Computed values

K2TlRhBr6 [R-3] was studied in r2SCAN+rVV10 shifted to the HSE06 gap, where its no(589 nm) equals 2.63 and its refractive index nc at 589 nm equals 2.45.